First-principles data

the aqueous cleavage of the Si-B bond of SiF3-BH3⁻ (a cluster model of boron-doped silicon) by water (3 further explicit waters, in pure water, associative path) was studied in LC-ωPBE-D3(BJ)/SMD//B3LYP-D4 (remark: this method missed its lab check), where its Gibbs free energy barrier at 25 °C (largest rise from the reactants or any preceding minimum) equals 136.2 kJ/mol and its log10(k_Eyring/s⁻¹) per bond at 25 °C in pure water equals -11.1.
Si on As's site in luzonite Ga3AlAs4 (P-43m) (an ordered alloy) was studied in DFT-r2SCAN, where its Q_Bader(Si), q = 0 equals -0.62 e and its Q_Bader(Si), q = -1 equals -0.73 e.
the gas-phase reaction Hf(OMe)3(OtBu) → Hf(OMe)3 + OtBu was studied in a collision-limit estimate on r2SCAN-D4//PBE0-D3(BJ) (remark: not checked against measurements), where its log10 of the upper limit to the high-pressure-limit rate constant (s⁻¹) at 200 °C equals -31.8, its log10 of the upper limit to the high-pressure-limit rate constant (s⁻¹) at 300 °C equals -22.7 and its log10 of the upper limit to the high-pressure-limit rate constant (s⁻¹) at 400 °C equals -16.2.
Within r2SCAN molecular dynamics, the recoil ejection of B from the surface of freestanding monolayer h-BN (kick 25° from the outward normal at a random open azimuth to the outermost B, which has 3 B-N bonds to the surface, 4.06 nm² cell at 0 K, single trajectory after a 21.0 eV recoil) is found to have a potential energy change ΔV at 3.34 fs along the trajectory of 3.39 eV, a potential energy change ΔV at 6.62 fs along the trajectory of 8.57 eV, a potential energy change ΔV at 10.61 fs along the trajectory of 12.19 eV, a potential energy change ΔV at 15.41 fs along the trajectory of 13.60 eV, a potential energy change ΔV at 20.91 fs along the trajectory of 14.85 eV and a potential energy change ΔV at 28.61 fs along the trajectory of 16.08 eV.
Within RPBE on r2SCAN+rVV10 geometries, a w-Zn0.67Mg0.33O(0001) capacitor (Rh(111) electrodes, shorted, V = 0) (8 cation monolayers, chemically ordered with zigzag rows of the minor cation, single-domain state, abrupt contacts to fcc Rh strained onto the film) (remark: not checked against measurements; a band edge is near the Fermi level in r2SCAN+rVV10, so carriers may spill into the film) is found to have an out-of-plane electric field in the film (negative when opposite to the polarization) of 3.1 MV/cm.
Within RPBE//r2SCAN+rVV10, the reaction PbBr2* → Pb vacancy + PbBr2(g) at a top Pb atom (originally bonded to 7 F) on β-PbF2(111) surface (1.35 nm² slab cell) (remark: not checked against measurements; may include a rearrangement of the surface; the vacancy's form may be peculiar to r2SCAN+rVV10) is found to have a ΔE_des of the etch product of 0.98 eV.
Dissolved Ca in AuAl2 (Fm-3m) (rich limits set by the pure elements or spontaneous vacancies, ignoring other compounds) was studied in PBEsol on r2SCAN geometries (remark: the same calculation in r2SCAN missed its lab check; may not be converged with the cell's size; this route is in doubt), where its activation energy for Al-vacancy-mediated diffusion at equilibrium under Au-rich conditions, referenced to the most stable site equals 1.70 eV and its equilibrium activation energy for diffusion by the Al vacancy mechanism, relative to its most stable site (Al-rich limit) equals 2.38 eV.
the third transition state in the aqueous cleavage of the Si-N bond of SiF2-NH in the ring SiF2NH(SiH2NH) (a cluster model of silicon nitride) by HF2⁻ (3 further explicit waters, etchant at 1 mol/L, associative path; at this point: Si-N breaks) was studied in ωB97M-V/SMD//B3LYP-D4, where its Wiberg bond order between the central Si and the leaving N equals 0.17, its IAO charge on the central Si atom equals 2.01 e and its IAO charge on the leaving N equals -1.02 e.
Within r2SCAN on HSE06 geometries, a defect pair of Si on the C site and vanadium replacing Si in 4H-silicon carbide (4H polytype, charge 0, spin 1/2, on the quasi-cubic site of C and the quasi-cubic site of Si, about C1 symmetry, nucleus: C with 3 Si at 1.85 to 1.86 Å and 1 V at 1.97 Å, 1.97 Å from the atom with the most spin) is found to have a net unpaired spin inside the atomic Voronoi polyhedron of 0.007 electrons.
Within r2SCAN+rVV10, the band of the C-H stretch of CH bonded to two C and Ir (the higher in wavenumber of 2 such; 4 modes per cell) at the reacting site after the step RuCp2 → Ru(C5H5)* + C5H5* on Ir(111), with a quarter layer of O in fcc hollows (2×2) (1.0 nm² cell) (remark: not checked against measurements; the product may have lower forms) is found to have an out-of-plane IR intensity per cell of 1.6 km/mol.
Within RPBE ΔSCF on r2SCAN+rVV10 geometries, a C atom (bonded to 2 H, O and C; one of 4 alike) of intact adsorbed Hf(OEt)4 on clean (0001) surface of ruthenium (adsorbed at an areal density of 0.63/nm²) (remark: not checked against measurements) is found to have a core-level C 1s binding-energy shift (relative to C bonded to 2 H, O and C in gaseous Hf(OEt)4, after adding the adsorbate-free surface's work function) of -1.08 eV.
The reaction O-GaMe2* + iPrOH → O-GaMe(OiPr)* + CH4 (co-reactant's ligand exchange; following O-H* + GaMe3 → O-GaMe2* + CH4; the grafted Ga is bonded to one O and one OH of the surface) on SiO2(101) (α-cristobalite, 4.9 single silanols/nm²) (A_cell = 1.63 nm²) was studied in rev-vdW-DF2//r2SCAN+rVV10 (remark: r2SCAN+rVV10 missed its lab check on barriers), where its ΔE‡ relative to the adsorbed reactants equals 1.12 eV, its transition-state energy relative to the separated reactants equals 0.17 eV and its reverse barrier from the adsorbed products equals 1.03 eV.
A surface Si atom (bonded to 3 N, and to C of the adsorbate; 0.2 Å below the adsorbate-free surface's top heavy atom) beside intact adsorbed C2H4 on clean (0001) surface of β-Si3N4 (adsorbed at an areal density of 0.67/nm²) was studied in HSE06 ΔSCF on r2SCAN+rVV10 geometries (remark: its lab check passed, but had no case like this; the surface is metastable, as it has a lower form), where its Si 2p3/2 core-level binding energy (CLBE, from the surface's pre-adsorption vacuum level, aligned to one measured peak) equals 106.00 eV and its Si 2p3/2 binding energy shift relative to the substrate peak equals -0.82 eV.
A surface Si atom (bonded to 2 Si and 3 Ti, and to O of the adsorbate; level with the adsorbate-free surface's top heavy atom) beside intact adsorbed HCHO on bare C54-TiSi2(001) (coverage 0.64 per nm²) was studied in PBEsol ΔSCF on r2SCAN+rVV10 geometries (remark: its lab check passed, but had no case like this; the thin slab distorts; the surface is metastable, as it has a lower form), where its Si 2p3/2 core-level binding energy relative to EF (calibrated against one experimental peak) equals 99.91 eV and its Si 2p3/2 binding energy shift relative to the substrate peak equals 0.75 eV.
A C atom (in C2H5O; bonded to 2 H, O and C) of reacted EtOH (split into C2H5O (on Ti) and H (on Ti)) on clean (0001) surface of titanium (adsorbed at an areal density of 0.84/nm²) was studied in PBEsol ΔSCF on r2SCAN+rVV10 geometries (remark: not checked against measurements; other products may be lower), where its core-level C 1s binding-energy shift (relative to C bonded to 2 H, O and C in gaseous EtOH, after adding the adsorbate-free surface's work function) equals -1.29 eV.
Within r2SCAN ΔSCF, Be_Ga-S_O in β-gallia (C2/m) (charge +1, on the Ga site with 4 O at 1.84 to 1.87 Å and the O site with 3 Ga at 1.84 to 1.94 Å, atom: Be with 3 O at 1.60 to 1.65 Å and 1 S at 2.14 Å, part of the defect) (remark: such values missed their lab check, which had only other elements) is found to have a Be 1s BE shift referenced to the beryllium-on-gallium defect with charge -1 of 0.46 eV.
the protolytic elimination of HCl from SiH2Cl2 + CH3SH to form SiH2ClSCH3 in the gas phase was studied in transition-state theory with Eckart tunneling on PBE0-D3(BJ)//ωB97X-D3(BJ) (remark: the same calculation in ωB97M-V missed its lab check on rates; part of the path wasn't followed, so the barrier may be higher), where its log10 of the bimolecular rate constant in cm³/(molecule·s) at 100 °C (high-pressure limit) equals -25.3, its log10 of the bimolecular rate constant in cm³/(molecule·s) at 200 °C (high-pressure limit) equals -22.9, its log10 of the bimolecular rate constant in cm³/(molecule·s) at 300 °C (high-pressure limit) equals -21.4 and its log10 of the bimolecular rate constant in cm³/(molecule·s) at 400 °C (high-pressure limit) equals -20.2.
Within rev-vdW-DF2 on r2SCAN+rVV10 geometries, the reaction Al-O + H2S → Al-SH + H-O of one molecule with one Al-O bond in amorphous LaAlO3 (at one 1.78 Å bond picked as typical, with the attacked Al bonded to 4 O, and the leaving O to 2 Al and 2 La at angles of 95°, 100° and 135° to the bond) (remark: the same calculation in r2SCAN+rVV10 missed its lab check on reaction energies; a learned potential made the glass; other bonds change too; the search is unsure in glasses with a metal; the molecule falls apart with no barrier; includes a lasting rearrangement of the glass) is found to have a ΔEr with respect to the isolated gas molecule and the empty glass host (exothermic if < 0) of 2.64 eV.
an individual Pd atom on the (0001) surface of Hf was studied in RPBE (remark: the same calculation in r2SCAN+rVV10 missed its lab check on metal adatoms; the slab's magnetism may be an artefact), where its Ead, free-atom reference (negative for exothermic adsorption) equals -4.523 eV.
A Zn atom (bonded to 4 O; 3.31 Å from the defect) at an O vacancy holding one H (charge +1; as H on metal; the missing O was bonded to 1 In and 2 Zn; nearest metals Zn at 1.7 Å, Zn at 1.9 Å, In at 2.2 Å, Zn at 3.3 Å and Zn at 3.5 Å) in a-In-Zn-O (cation ratio In:Zn = 1:1) was studied in HSE06 on r2SCAN geometries (remark: such values missed their lab check; a learned potential made the glass), where its ⁶⁷Zn quadrupole coupling constant (C_Q) equals 16.9 MHz.
Pt replacing Zr at the I2 fault, (0001) plane, in zirconium (P6_3/mmc) was studied in DFT-r2SCAN, where its dNN(Pt), site closest to fault plane equals 2.967 Å, its Pt nearest-neighbour distance far from the fault plane equals 3.058 Å and its relaxation volume at a bulk-like site far from the fault plane equals -13.5 Å^3.
La/N co-doped SrZrO3 perovskite (1 La replacing Sr and 1 N replacing O per 8 f.u.) (cell relaxed to zero stress, most favorable configuration found, in space group Pm, pseudocubic coordinate system with a ≤ b ≤ c) was studied in DFT-PBEsol (remark: the same calculation in PBEsol on the r2SCAN+rVV10 structure missed its lab check), where its optical dielectric constant along the a axis equals 4.87, its ε∞ (E ∥ b) equals 4.85 and its optical permittivity ε∞ along c equals 4.97.
The etch step (*Ge)(*GeH)2GeH + N2O(g) → (*Ge)(*GeH)GeH-O-*GeH + N2(g) (N2O inserting O into the Ge-Ge chain bond) on hydrogen-terminated germanium (110) with one Ge-H bond per top-layer atom (A_cell = 1.36 nm²) was studied in r2SCAN+rVV10, where its outward dipole difference per cell, μ_final − μ_initial, between the surfaces after and before the step, with any gaseous product desorbed equals -0.13 e Å.
The ligand transfer F* + Sn(acac)2 → acac* + SnF(acac), which hands acac to a top Ca atom (originally bonded to 7 F) on (111) CaF2 surface (1.52 nm² slab cell) was studied in transition-state theory on rev-vdW-DF2//r2SCAN+rVV10 (remark: r2SCAN+rVV10 missed its lab check on barriers; a higher saddle may lie on the way; a lower path may exist; the products lie above the transition state), where its log10 of the surface reaction rate constant in s⁻¹ at 150 °C, from the adsorbed state equals 3.5, its log10 of the surface reaction rate constant in s⁻¹ at 250 °C, from the adsorbed state equals 5.2 and its log10 of the surface reaction rate constant in s⁻¹ at 350 °C, from the adsorbed state equals 6.4.